Bi2O2Te(101)/WSe2(0001) interface, lattice match 2 by r2SCAN+rVV10 → W_sep 0.346 J/m^2, shortest nearest-neighbor distance across the interface 3.29 Å, interface dipole potential -0.544 eV
Fm-3m Ir(100) on Fm-3m TaN(100) by r2SCAN+rVV10 → W_sep 5.01 J/m^2, shortest nearest-neighbor distance across the interface 2.37 Å, contact potential difference 2.68 eV
monoclinic BaAs2P [C2/m] by r²SCAN → G 23 GPa, elastic modulus 59 GPa
In(101) on a HfO2(101) (tetragonal zirconia structure) substrate by r2SCAN+rVV10 → interface spacing 2.48 Å
CoPt(001)/BaHfN2(001) interface by r2SCAN+rVV10 (remark: this method failed a lab check: work of separation) → W_sep 1.11 J/m^2
Ba3SiO5(112)/Y3TaO7(100) interface by r2SCAN+rVV10 → W_sep 1.88 J/m^2, shortest nearest-neighbor distance across the interface 2.21 Å, interface dipole potential -1.90 eV
BaAgSb(0001)/GaSb(111)B heterojunction, lattice match 3 by r2SCAN+rVV10 with HSE06 band edges → valence band offset ΔE_v (positive if lower in GaSb) 0.183 eV, conduction band offset ΔE_c (positive if lower in GaSb) -0.0763 eV
Zr4N3 [C2/m] by r²SCAN → formation energy from the elements -1.7 eV/atom
Fd-3m TiW(110) [bcc (110)] on I41/amd HfSiO4(101) by r2SCAN+rVV10 with HSE06 band edges (remark: this method failed a lab check: a barrier's change between two metals on one substrate) → n-type SBH 2.36 eV, p-type SBH 4.93 eV
Cu2SnS3(010)/AlP(110) heterojunction by r2SCAN+rVV10 with HSE06 band edges → valence band offset ΔE_v (positive if lower in AlP) 1.02 eV, conduction band offset ΔE_c (positive if lower in AlP) -0.646 eV
Na(110)/TaAs(101) interface by r2SCAN+rVV10 → W_sep 1.64 J/m^2, shortest nearest-neighbor distance across the interface 2.79 Å, contact potential difference -2.55 eV
junction between Ga0.375In0.625As and Al0.6875In0.3125As, coherently strained to (001)-oriented In0.625Al0.375As by HSE06 with spin–orbit coupling → conduction band offset ΔE_c (positive if lower in Ga0.375In0.625As) 0.853 eV, valence band offset ΔE_v (positive if lower in Al0.6875In0.3125As) 0.250 eV, theoretical band gap of Ga0.375In0.625As 0.514 eV, theoretical band gap of Al0.6875In0.3125As 1.62 eV